DFT results

HISS run on (001) tetragonal Co4Ni5 surface in I4/mmm, No. 139, t_film = 3.5 Å (remark: doubtful: the run may have ended in a false, metastable or unconverged electronic or spin state) finished: near-Fermi-level density of states (DOS, window half-width ≈ 0.2 eV) = 0.217 states/eV per atom, spin polarization around the Fermi energy = 42.89 %, largest local magnetic moment (spin contribution) = 2.342 μB
MACE-MPA-0 (machine-learned potential) run on (11-20) alpha-gallium oxide surface in R-3c, No. 167, t_film = 7.5 Å finished: E_surf = 1.29 J m⁻²
r2SCAN+SOC run on hexagonal ScRu6P4 in P-6m2, No. 187, neutral Ru vacancy (V_Ru) (4-fold site), supercell size: 33 atoms, reference: pure elements finished: formation energy E_f = 1.36 eV
r2SCAN+rVV10 run on rhombohedral Li2OsCl6 in R-3, No. 148 finished: lattice parameter along the a axis = 6.159 Å, c lattice constant = 17.06 Å